DFT results

Calculations on ZrTiTaVN2 (Pma2) (2 + 2 superlattice) with r2SCAN yield an average bond length from Zr to its 5 closest atoms of 2.281 Å.
With r2SCAN, we obtain for ZrTiSi (#28) (2 + 2 superlattice) an average bond length from Zr to its 5 closest atoms of 2.736 Å.